Simulation summary

## rhodium silicide in #62, interstitial Br atom, another low-energy configuration, substitutional Br on the Si sublattice with the ejected Si left off-lattice, Br with 6 Rh and 3 Si neighbors and 0.09 Å from the closest Si site of the perfect crystal
DFT (r2SCAN) results
minimum Br-Rh distance: 2.50 Å
minimum Br-Si distance: 2.83 Å